Computed values

Sn4Cd4SeS5Te2 [I4mm, tetragonal] by r2SCAN (remark: doubtful: the cell and its end members may not have kept one structure) → mixing enthalpy with respect to P4mm Cd2Sn2Se3Te and P4mm Cd2Sn2S3Te 4.908 meV atom⁻¹